DFT results

Compound	Symmetry	System	Functional	Remark	Result
TiGeTe₆	C2/m	two-dimensional (2D) nanosheet, 2 layers	optB86b-vdW	-	ionization energy 4.90 eV
Hf₂PtS₃Se₃	Cm	two-dimensional (2D) nanosheet, 2 layers	rVV10	doubtful	electron effective mass 1.07 electron masses
Sc4RhPd2Ag	R-3m	-	GGA-PBEsol	-	bulk modulus 120 GPa
SrMgAgAl₂	Imm2	(010) slab, 6.8 Å film	AM05	doubtful: it includes the strain energy of another functional's geometry	surface energy 0.98 J/m²